formula; space group; theory; result
CsKLa2O4; P-6m2; hybrid DFT (HSE06); theoretical Eg^dir 4.462 eV
Sc₂HfIn; P4/mmm, tetragonal; DFT (PBEsol); "N(E) within ~0.4 eV of EF 0.981 states/eV per atom; ω_max(Γ) of the simulation cell 238.2 cm-1"